Simulation summary

## a-InZnO (In:Zn = 2:1), Zn atom (bonded to 4 O; 3.65 Å from the defect) at an O vacancy holding one H (charge +1; as H on metal; the missing O was bonded to 3 In; nearest metals In at 1.7 Å, In at 2.0 Å, In at 3.3 Å, Zn at 3.5 Å and In at 3.6 Å)
HSE06 on r2SCAN geometries results
remark: such values missed their lab check; a learned potential made the glass; includes a lasting rearrangement of the glass
⁶⁷Zn quadrupolar coupling constant C_Q: 22.0 MHz

## non-crystalline In–Ga–Zn oxide with [In]:[Ga]:[Zn] = 2:3:1, Zn atom (bonded to 4 O; 3.79 Å from the defect) at an O vacancy with one H 4.2 Å away (charge -1; as H on metal; the missing O was bonded to 2 In and 2 Ga; the metals nearest to the vacant site are In at 1.6 Å, Zn at 1.8 Å, Ga at 1.9 Å, Ga at 3.1 Å and Ga at 3.6 Å)
r²SCAN results
remark: such values missed their lab check; a learned potential made the glass; it may ionize in a larger cell; metals trap two of the electrons, and in HSE06 such forms are almost never as stable as charge +1; the sign means little, as η is near 1
⁶⁷Zn quadrupolar coupling constant C_Q: -13.2 MHz
quadrupole asymmetry parameter η: 0.92

## a-GaZnO (Ga:Zn = 1:1), Zn atom (bonded to 4 O at 1.92 to 2.22 Å) (the lower in coupling of 2 such), quenched structure 5, no defects
HSE06 on r2SCAN geometries results
remark: such values missed their lab check; a learned potential made the glass
⁶⁷Zn quadrupolar coupling constant C_Q: 28.2 MHz

## non-crystalline In–Ga–Zn oxide with [In]:[Ga]:[Zn] = 1:2:1, Zn atom (bonded to 4 O; 3.46 Å from the defect) at an O vacancy holding one H (charge +1; as H on metal; the missing O was bonded to 1 In, 1 Ga and 1 Zn; nearest metals Ga at 1.8 Å, Zn at 2.3 Å, In at 2.6 Å, Ga at 3.2 Å and Zn at 3.3 Å)
HSE06 on r2SCAN geometries results
remark: such values missed their lab check; a learned potential made the glass; the sign means little, as η is near 1
⁶⁷Zn quadrupolar coupling constant C_Q: -20.3 MHz